{"formula": "AlCoNiTi", "sg": "P4mm, #99", "xc": "PBEsol", "D(E) averaged from about 0.2 eV below to about 0.2 eV above EF [states/eV per atom]": 0.931, "average Fermi velocity [10⁵ m/s]": 2.673}
{"formula": "SnBi", "sg": "Cmce", "case": "(001) surface, 13.0 Å film", "xc": "PBEsol", "remark": "doubtful", "D(E) averaged from about 0.2 eV below to about 0.2 eV above EF [states/eV per atom]": 0.507}
{"formula": "Mo2S8TaW", "sg": "Cm, #8", "case": "2D slab, 2-layer", "xc": "r²SCAN+rVV10", "D(E) averaged from about 0.2 eV below to about 0.2 eV above EF [states/eV per atom]": 0.258}
{"formula": "face-centered cubic nickel(111) surface", "case": "14.0 Å slab", "xc": "WC", "D(E) averaged from about 0.2 eV below to about 0.2 eV above EF [states/eV per atom]": 1.683, "spin polarization near the Fermi level [%]": -79.25, "maximum atom-resolved spin moment [Bohr magnetons]": 0.683}